First-principles data

Calculations on AlCuMo$_2$ [P4/mmm, #123] (on the lattice of Ti2CuAl) with EAM (force field) (remark: doubtful: it relaxed to a cell whose proportions differ from the given one's by over 8%; without LO-TO splitting) yield a top zone-centre optical mode of 270 cm⁻¹.